Calculated properties

Formula; Symmetry; System; Functional; Remark; Result
HfTaNbRu3; P4mm, No. 99; -; DFT (PBEsol); -; "mean density of states in a window of roughly ±0.2 eV centred on EF 0.844 states/eV per atom; Hill-averaged shear modulus GH 80.07 GPa; Hill Young's modulus EH 216.2 GPa; single-crystal elastic constant C11 370.6 GPa; single-crystal elastic constant C12 158.0 GPa; single-crystal elastic constant C13 202.0 GPa"
MnCoPtNi; Pmmm; +0.75% biaxial strain in the (001) plane; r2SCAN meta-GGA; without LO-TO splitting; maximum zone-center phonon frequency (no LO-TO splitting) 264 1/cm
ordered Zr0.5Ti0.5F2; Pm, No. 6; -; DD-PBE0; -; calculated energy band gap 2.07 eV
IrSF; P3m1, No. 156; at 6 GPa; HSE06+D3; without LO-TO splitting; maximum zone-center phonon frequency (no LO-TO splitting) 486 1/cm
CsKS; R-3m; -; HSE06 hybrid DFT; -; volume per atom 39.9 Å³/atom
Zr6Ta3Ir2Rh; Cmmm, No. 65; -; PET-OMAD-S (machine-learned potential); -; volume per atom 18.4 Å³/atom
TiAuIn; F-43m, No. 216; -; r2SCAN meta-GGA; -; hole effective mass (harmonic mean over directions) 0.932 m_e
ordered Sc0.5In0.5N; R-3m, No. 166; -; vdW-DF-cx; -; me* 0.41 m_e
MgTiCuZn; F-43m; +2% biaxial strain in the (110) plane; HSE06 hybrid DFT; -; calculated energy band gap 0.00 eV
ZnAlAsS; R3m, No. 160; -; SCAN; -; me* 0.19 m_e
BaMgAlSn2; I-4m2, No. 119; +2.25% shear strain between [001] and [100]; DFT (PBEsol); -; calculated energy band gap 0.00 eV
ordered KSe0.5S0.5; P63mc, No. 186; -; revM06; -; calculated smallest direct gap 3.818 eV
Ba2Cu3Se5; Cmmm, No. 65; -; DFT (PBEsol); -; calculated energy band gap 0.00 eV
Pb2ZnSSe2; Imm2; -; AM05; -; volume per atom 26.9 Å³/atom
ordered Sn2Te0.5S2.5; Cm, No. 8; -; rVV10; -; compression modulus 38 GPa
Ta2NbRu; P4/mmm; -1.5% biaxial strain in the (100) plane; SCAN; -; volume per atom 16.2 Å³/atom